DFT results

According to r²SCAN+U, Co2(TeO3)F2 in Pnma has a maximum altermagnetic splitting ΔE_max of 0.15 eV, an average AM spin splitting of 0.020 eV and a stabilization energy of the best altermagnetic state over the best non-altermagnetic state of 0.3 meV per magnetic atom.

At the r²SCAN+U level, beta-Sr2CrO4 in Pna21 shows a maximum altermagnetic splitting ΔE_max of 0.01 eV, an average AM spin splitting of 0.001 eV and a stabilization energy of the best altermagnetic state over the best non-altermagnetic state of 0.3 meV per magnetic atom.

According to DFT (r2SCAN), double perovskite LiLa2RuO6 has a maximum altermagnetic splitting ΔE_max of 0.15 eV, an average AM spin splitting of 0.020 eV and a stabilization energy of the best altermagnetic state over the best non-altermagnetic state of -2.9 meV per magnetic atom.

According to r²SCAN+U, CrF3 (chromium(III) fluoride) in Imma has a maximum altermagnetic splitting ΔE_max of 0.08 eV, an average AM spin splitting of 0.013 eV and a stabilization energy of the best altermagnetic state over the best non-altermagnetic state of 1.8 meV per magnetic atom.

At the r²SCAN+U level, CoOF (cobalt oxyfluoride) in Pmn21 shows a maximum altermagnetic splitting ΔE_max of 0.28 eV, an average AM spin splitting of 0.066 eV and a stabilization energy of the best altermagnetic state over the best non-altermagnetic state of 17.5 meV per magnetic atom.

According to r²SCAN+U, SrV2O5 in Pmmn has a maximum altermagnetic splitting ΔE_max of 0.03 eV, an average AM spin splitting of 0.003 eV and a stabilization energy of the best altermagnetic state over the best non-altermagnetic state of 0.1 meV per magnetic atom.

At the DFT (r2SCAN) level, Sr2LuRuO6 in P21/c shows a maximum altermagnetic splitting ΔE_max of 0.10 eV, an average AM spin splitting of 0.016 eV and a stabilization energy of the best altermagnetic state over the best non-altermagnetic state of 0.2 meV per magnetic atom.